Task: estimate the r²SCAN result for PtAlGa in F-43m, #216 (remark: doubtful).
Answer: density of states within about 0.4 eV of the Fermi level 0.315 states/eV per atom

Task: estimate the PBE result for Hf3TiSi8 in C222.
Answer: density of states within about 0.4 eV of the Fermi level 0.327 states/eV per atom and energy of mixing from TiSi2 and HfSi2 in the Fddd structure 13.49 meV/atom

Q: What does PBEsol give for In substituting for Si in Zr3Cu4Si2 in P31m (1 in 6)?
A: The density of states within about 0.4 eV of the Fermi level is 0.434 states/eV per atom.

Q: What does LDA give for a substitutional In impurity at the Pt site (In(Pt)) in SnPt2Se6 in P-3m1, #164 (25% In doping) (remark: doubtful: it relaxed to a cell whose proportions differ from the given one's by over 8%)?
A: The density of states within about 0.4 eV of the Fermi level is 0.311 states/eV per atom.

Task: estimate the PBE result for Y2ZnCu in Fm-3m.
Answer: density of states within about 0.4 eV of the Fermi level 0.864 states/eV per atom, Drude plasma energy (mean over directions) 3.927 eV, resistivity times mean free path, ρλ (mean over directions) 13.46 10⁻¹⁶ Ω m² and energy of mixing from YZn and YCu in the Pm-3m structure 13.34 meV/atom

Q: What does PBE give for a Pt substitutional (Pt(Co)) in α-cobalt in P63/mmc, #194 (6.25% Pt doping)?
A: The density of states within about 0.4 eV of the Fermi level is 0.936 states/eV per atom, the spin polarisation near the Fermi level is -50.04 %, the net spin moment of the cell is 24.43 μB and the largest spin moment on one atom is 1.698 μB.

Q: What does PBEsol give for a neutral Cu-site vacancy (V(Cu)) in cupric oxide in P42/mmc, #131 (32 atoms per supercell)?
A: The density of states within about 0.4 eV of the Fermi level is 0.540 states/eV per atom.

Q: What does PBEsol give for RbCd4As3 in C2/m (remark: doubtful)?
A: The density of states within about 0.4 eV of the Fermi level is 0.086 states/eV per atom.